First-principles data

When gaseous SnF2(OH)2 (name: difluorodihydroxotin) is calculated with PBE0-D3(BJ)//ωB97X-D3(BJ) (remark: not checked against measurements), the vertical ionization energy is 12.29 eV, the adiabatic ionization energy is 11.40 eV, the vertical electron affinity is 0.82 eV, the adiabatic electron affinity is 1.75 eV and the anion vertical detachment energy is 3.42 eV.

When gaseous SiF3(StBu) (name: (tert-butanethiolato)trifluorosilane) is calculated with B2GP-PLYP-D3(BJ)//ωB97X-D3(BJ) (remark: not checked against measurements), the vertical ionization energy is 9.79 eV, the adiabatic ionization energy is 9.35 eV, the adiabatic electron affinity (the anion is in loosely held pieces) is 0.90 eV and the anion vertical detachment energy (the anion is in loosely held pieces) is 3.60 eV.